Computed values

CrMoSi₂C₄ (P3m1, No. 156); MS-PBEl; magnetization M: 0.2 μ_B/atom
C₆H₄Br₂O₂Te (Pc, No. 7); r2SCAN+D3(BJ); theoretical energy band gap: 2.4 eV
CsNaPo (P4/nmm, No. 129); PET-MAD-S 1.6 (machine-learned potential); G_H: 6.77 GPa; modulus of elasticity (Hill average): 17.32 GPa; C11: 25.90 GPa; C12: 4.12 GPa; C13: 10.55 GPa; C33: 15.96 GPa
SnCd₃Se₄ (I4/mmm, No. 139), -1% isotropic strain within the (001) plane; PBEsol; V/N: 23 Å^3/atom
Fe7TlN2 (P4/mmm); PET-OMat-S (machine-learned potential); heat of formation: 0.0 eV/atom
CaAg₂Si₂ (I4/mmm, No. 139), +2.4% isotropic strain within the (100) plane; vdW-DF-C09; density of states within about 0.2 eV of the Fermi energy: 0.295 states/eV per atom; strain-induced change in total energy: 10.96 meV/atom; average of the two in-plane principal stresses (tension taken as positive): 3.628 GPa
ordered Ga₁.₅Al₀.₅NP (Pm, No. 6); LDA (remark: doubtful: it includes the strain energy of another functional's geometry); heat of formation: -0.5 eV/atom
YCu₂GeP (I4mm, No. 107); optB88-vdW (remark: doubtful: it includes the strain energy of another functional's geometry); heat of formation: -0.5 eV/atom
ordered BaHf₀.₅Zr₀.₅F₆ (C222, No. 21); M08-SO; theoretical energy band gap: 12.4 eV
Hf₂ZrGe₂ (P4/mbm, No. 127); PET-OMat-S (machine-learned potential); C44: 91.30 GPa; Voigt-Reuss-Hill Poisson ratio ν_VRH: 0.240; v_L (polycrystal): 4.741 km s⁻¹; transverse sound velocity v_t of the polycrystalline aggregate: 2.773 km s⁻¹; Debye temperature Θ_D from the average sound velocity: 342.1 K
Cu4In2Al2S6TeSe (P1), at 1.5 GPa; MACE-MPA-0 (machine-learned potential); V/N: 21 Å^3/atom
CoSeS (Pmn2₁, No. 31), ferromagnetic configuration; r2SCAN (remark: doubtful: it includes the strain energy of another functional's geometry); heat of formation: -0.4 eV/atom
YCr₂Ge₂ (I4/mmm, No. 139), using the YCr₂Si₂ cell parameters; mBEEF; density of states within about 0.2 eV of the Fermi energy: 0.400 states/eV per atom; largest local spin magnetic moment μ_spin: 3.292 μ_B
Ca6Si2NF (Fm-3m); WC (remark: doubtful: the gap is so narrow that the bands may be crossed or inverted); theoretical E_g (direct): 0.086 eV
C7H3F2As (P21/m); LDA; theoretical energy band gap: 2.1 eV
Ca₂AuO₂Cl (R-3m, No. 166); r2SCAN (remark: doubtful); harmonic average of the effective mass of holes over crystal directions: 7.491 m_0
Mg₄Zn₃O₇ (R-3m, No. 166), under an applied pressure of 2 GPa; LDA; harmonic average of the effective mass of holes over crystal directions: 1.158 m_0
Mn4GaGe3 (R3), +3.6% biaxial strain in the (10-10) plane; r2SCAN; density of states within about 0.2 eV of the Fermi energy: 0.470 states/eV per atom; near-E_F spin polarization: -29.53 %; largest local spin magnetic moment μ_spin: 2.756 μ_B
VMn₂GaO₆ (R3, No. 146), -1.6% isotropic strain within the (0001) plane; r2SCAN; lattice strain Δd/d_0 of the (0001) planes: 1.463 %
Ti8Ru (I4/mmm), at 12 GPa; r2SCAN; V/N: 15 Å^3/atom
PtPd₂Zn₆ (C2/m, No. 12), -1.5% isotropic strain within the (001) plane; PBEsol; V/N: 14 Å^3/atom
Ba2IrO4 (I4/mmm), +2% biaxial strain in the (001) plane; rev-vdW-DF2; density of states within about 0.2 eV of the Fermi energy: 0.608 states/eV per atom; strain-induced change in total energy: 10.30 meV/atom; average of the two in-plane principal stresses (tension taken as positive): 4.868 GPa
Lu₂SbO₂ (I4/mmm, No. 139); MACE-MPA-0 (machine-learned potential); bulk modulus B_0: 95 GPa
NpSi₂ (neptunium disilicide) (C2/c, No. 15), uniaxial strain ε = +1.2% along [010]; MACE-MPA-0 (machine-learned potential); strain-induced change in total energy: 1.462 meV/atom; σ (uniaxial, tension positive): 2.102 GPa
hematite (ferric oxide), under an applied pressure of 10 GPa; HLE17 (remark: doubtful: the result may owe much to the strain of another method's geometry); theoretical energy band gap: 0.0 eV [measured: Fe2O3 (hematite, R-3c) at ambient pressure: band gap = 2.2 eV (direct)]
CuAgAl2Te4 (P1), +1% biaxial strain in the (001) plane; PBEsol; strain-induced change in total energy: 1.448 meV/atom; average of the two in-plane principal stresses (tension taken as positive): 0.834 GPa
Ti₃CoNi₂Si₃ (P3m1, No. 156); MACE-MPA-0 (machine-learned potential) (remark: without LO-TO splitting); highest-frequency Γ mode without LO–TO splitting: 332 cm⁻¹
GaI2 (Cm); rev-vdW-DF2; electron effective mass m*: 0.85 m_0
gamma-magnesium hydride; TM; electron effective mass m*: 0.54 m_0
KBe2BO3Br2 (R32); r2SCAN; V/N: 18 Å^3/atom
Bi2YS4Cl (C2/m); PET-OMAD-S (machine-learned potential); V/N: 24 Å^3/atom
CS₁₄ (R-3m, No. 166), under an applied pressure of 0.5 GPa; LDA; harmonic average of the effective mass of holes over crystal directions: 2.757 m_0